BCu2Pd6 (Fm-3m) by vdW-DF3-opt1 (remark: doubtful) -> N(E) within ~0.4 eV of EF 0.633 states/eV per atom
La3S8Y5 (R-3m), neutral S monovacancy (V_S) (next to 2 La and 4 Y), supercell of 32 atoms by r²SCAN -> N(E) within ~0.4 eV of EF 0.475 states/eV per atom
Cu2HgSe3SnTe (Cm) by WC -> N(E) within ~0.4 eV of EF 0.162 states/eV per atom
h-N3W2, substitutional S on the N site (S_N) (3-fold site), 1 out of 24 by r²SCAN -> N(E) within ~0.4 eV of EF 0.315 states/eV per atom